DFT results

r2SCAN on HSE06 geometries run on monoclinic HfO₂, (Si_Hf–Sn_Hf) defect complex, charge -1, spin 1/2, about C1 symmetry, nucleus: Hf with 7 O at 2.05 to 2.26 Å, 4.02 Å from the atom with the most spin (remark: this charge is never the stable one) finished: Voronoi atomic spin population ρ = 0.008 electrons